Rh2Sn (Pnma) by r²SCAN, from the Fermi surface -> average Drude plasma frequency 2.85 eV
YC2 (Cmcm) by r²SCAN -> magnetization M 0.0 μ_B/atom
Ti2HgSrO6 (P42/nmc, no. 137), gap: HSE06, wavelength: 589, thickness: 500 by an independent-particle absorption spectrum with spin-orbit coupling (r²SCAN, with HSE06's shift) -> computed absorption onset relative to the band gap with spin–orbit coupling 0.13 eV, real part of the complex refractive index at 589 nm including spin-orbit effects 2.56, Δn (589 nm, with SOC) 0.051
FeAsS (P21/c) by Slack's formula on r²SCAN's elastic constants -> Slack-model lattice thermal conductivity κL at room temperature 46.4 W/(m K)
AgSr2LiSb2 (P-6m2, no. 187) by r²SCAN+rVV10 -> ΔHf -1.0 eV atom⁻¹
BSb (F-43m) by r²SCAN, of the electrons alone -> optical refractive index 3.289, birefringence Δn 0.000
Zn2GaO5B (Pbam, no. 55) by r²SCAN -> volume 10 Å^3/atom
Pt2Ca2Sb (C2/c, no. 15) by r²SCAN -> smallest principal plasma frequency ħω_p 1.91 eV, −Re(ε)/Im(ε) at a wavelength of 532 nm 0.00, ratio of the two largest principal plasma energies (smaller/larger) 0.61